DFT results

[GGA-PBEsol] Ga2AlN3 in Cmc2_1, substitutional Hg on the Al site (HgAl), 1 out of 4 (remark: doubtful: the moment doesn't fit the electron count, so bands are partly filled on this k-mesh): total magnetic moment per cell = 0.526 μB, largest local spin magnetic moment μ_spin = 0.120 μB
[LDA (VWN)] CaSiTe3 in R3m: density of electronic states g(E) within roughly 0.2 eV on either side of the Fermi level = 0.715 states/eV per atom
[r²SCAN] Cs2BrCl in Fm-3m: effective mass of electrons = 0.34 mₑ
[GGA-PBE] CeB2C2 in P4/mbm: calculated band gap Eg = 0.00 eV